formula  symmetry  functional  longitudinal sound speed of a polycrystal [km/s]  shear sound speed of a polycrystal [km/s]  Debye temperature from the elastic constants [K]
CuBe4O4F  R-3m  r2SCAN+U, from the elastic constants  9.30  5.30  866